Computed values

| Compound | Space group | Method | Remark | Total magnetic moment per atom [μB per atom] |
|---|---|---|---|---|
| CaCs$_{2}$Te$_{2}$ | #72 | r2SCAN+rVV10 | - | 0.00 |
| CsLuSe$_{3}$Zn | #63 | DFT-HSE06 | - | 0.00 |
| CaCuH | #166 | DFT-r2SCAN | - | 0.00 |
| KLiBaZnF6 | F-43m | DFT-r2SCAN | - | 0.00 |
| CCr$_{2}$N$_{3}$Ti$_{2}$ | #139 | DFT-r2SCAN | - | 0.00 |
| TiSiS | I4/mmm | DFT-r2SCAN | the magnetic order is undecided | 0.04 |
| K30CdO16 | Fmmm | DFT-r2SCAN | - | 0.00 |
| B$_{2}$NaO$_{6}$Ta | #167 | DFT-r2SCAN | - | 0.00 |
| PdTh$_{2}$ | #140 | DFT-r2SCAN | - | 0.00 |
| AgCl$_{5}$Cs$_{2}$Ge | #8 | DFT-r2SCAN | - | 0.00 |
| AcSTe$_{3}$ | #11 | r2SCAN+rVV10 | - | 0.00 |
| ferroelectric NNaO$_{2}$ | - | r2SCAN+rVV10 | - | 0.00 |
| BrF$_{2}$Rb | #166 | r2SCAN+rVV10 | - | 0.00 |
| CaO$_{4}$W | #13 | r2SCAN+rVV10 | - | 0.00 |
| CsF$_{2}$PS$_{2}$ | #38 | r2SCAN+rVV10 | - | 0.00 |
| BaCo$_{4}$P$_{10}$Si$_{2}$ | #12 | DFT-r2SCAN | - | 0.00 |
| L12 Rh$_{3}$V | - | DFT-r2SCAN | - | 0.00 |
| B$_{8}$NaNb$_{3}$ | #191 | DFT-r2SCAN | - | 0.00 |
| T2-Ta5SiB2 | I4/mcm | DFT-r2SCAN | - | 0.00 |
| Cu$_{2}$NiPtSr$_{4}$ | #187 | DFT-r2SCAN | - | 0.00 |
| F$_{7}$KSc$_{2}$ | #65 | DFT-HSE06 | - | 0.00 |
| AuLiNa | #62 | DFT-PBE | - | 0.00 |
| Nb$_{9}$S | #38 | DFT-r2SCAN | - | 0.00 |
| GaNaSe$_{2}$ | #43 | r2SCAN+rVV10 | - | 0.00 |
| As$_{2}$O$_{4}$Zn | #14 | DFT-r2SCAN | - | 0.00 |
| Cs$_{4}$I$_{6}$Mg | #167 | DFT-r2SCAN | - | 0.00 |
| InS$_{3}$Sb | #62 | HSE06+D3 | - | 0.00 |
| Ca$_{2}$Se$_{5}$SnSr$_{2}$ | #5 | DFT-r2SCAN | - | 0.00 |
| C$_{2}$NTa$_{3}$ | #166 | DFT-r2SCAN | - | 0.00 |
| AsBrTe | #12 | r2SCAN+rVV10 | - | 0.00 |
| Ga$_{8}$LiPt$_{4}$ | #221 | DFT-r2SCAN | - | 0.00 |
| ScSe$_{2}$Y | #194 | DFT-r2SCAN | the magnetic order is undecided | 0.21 |